Simulation summary

| crystal | symmetry | method | polycrystalline transverse sound velocity [km/s] | Debye temperature derived from elastic moduli [K] |
|---|---|---|---|---|
| orthorhombic BeHgTe₅Zn₃ | Imm2 | DFT (PBEsol) | 1.941 | 212.6 |